First-principles data

Within PET-OMat-S+D3(BJ) (machine-learned potential), a V_Al⁰ center (site 2 of 4) in Ga2Al2TeSe3 [P3m1] (48-atom cell, chemical potentials of the pure elements) is found to have a formation energy of 2.63 eV.